* L12 NiPt$_3$ (Pm$\bar{3}$m), (221) face: DFT (r2SCAN) work function 5.14 eV
* CsScAu$_2$Sb$_2$ (cesium scandium gold antimonide) (P6$_3$/mmc), (0001) face: DFT (r2SCAN) work function 0.92 eV
* C$_7$Hf$_8$Na$_2$O$_2$ (R$\bar{3}$m), (0001) face: r²SCAN+rVV10 work function 3.79 eV
* Ti$_2$TaNbC$_4$ (titanium tantalum niobium carbide) (P6$_3$mc), (10$\bar{1}$0) face: DFT (r2SCAN) work function 4.04 eV
* Al$_2$Ir$_3$Li$_2$Ru$_3$Sn$_3$Ta$_5$ (Imm2), (100) face: DFT (r2SCAN) work function 4.27 eV
* Ti$_2$TaO$_6$ (titanium tantalum oxide) (P4$_2$/mnm), (110) face: DFT (r2SCAN) work function 4.53 eV
* TiTaFeCoAs2 (P21/m), (111) surface: DFT (r2SCAN) work function 4.37 eV
* BiHf$_2$LuPt$_3$Sn$_2$ (Cmc2$_1$), (110) face: DFT (r2SCAN) work function 4.41 eV
* intermetallic SrSn$_2$Bi (R$\bar{3}$m), (10$\bar{1}$4) face: DFT (r2SCAN) work function 3.87 eV
* intermetallic CoNi$_2$ (P6$_3$/mmc), (20$\bar{2}$1) face: DFT (r2SCAN) work function 4.82 eV
* D022 TaNi3 (I4/mmm), (111) surface, no spin: DFT (r2SCAN) work function 4.48 eV
* ordered RhIn$_{0.8}$Al$_{0.2}$ (C2/m), (100) face: r²SCAN+rVV10 work function 4.51 eV
* C$_2$InS$_2$Ta$_3$ (P6$_3$/mmc), (0001) face: DFT (r2SCAN) work function 3.54 eV
* intermetallic CoCuIn$_2$Sn$_4$ (C2/m), (010) face, spin-restricted: DFT (r2SCAN) work function 4.29 eV
* RhBiSb (P21/c), (11-1) surface: DFT (r2SCAN) work function 4.19 eV
* intermetallic TiPd$_4$Zn$_3$ (P2$_1$/m), (001) face: DFT (r2SCAN) work function 4.70 eV
* La2Ir3Al9 (Cmcm), (010) surface: DFT (r2SCAN) work function 3.24 eV
* LaCo3Pt2 (P6/mmm), (11-21) surface: DFT (r2SCAN) work function 3.71 eV
* intermetallic MnFeCo (P2$_1$/m), (10$\bar{2}$) face: DFT (r2SCAN) work function 4.58 eV
* Zr5O2 (C2/c), (510) surface: DFT (r2SCAN) work function 3.68 eV
* intermetallic Ta$_3$Co$_{16}$ (P6$_3$/m), (11$\bar{2}$0) face: DFT (r2SCAN) work function 4.52 eV
* BiTh$_2$O$_2$ (bismuth thorium oxide) (I4/mmm), (103) face: DFT (r2SCAN) work function 2.90 eV
* ordered Hf$_{0.2}$Ti$_{0.8}$N (R$\bar{3}$m), (01$\bar{1}$8) face: DFT (r2SCAN) work function 3.81 eV
* intermetallic CaIrZn (Cmcm), (112) face: DFT (r2SCAN) work function 3.29 eV